DFT results

* SnGe₅S₄Se₈, free-standing 2D crystal: LDA (remark: doubtful: it includes the strain energy of another functional's geometry) E_mix (reference: Sn₃S₂Se₄ and Ge₃S₂Se₄ sheets of the same type) 9.990 meV/atom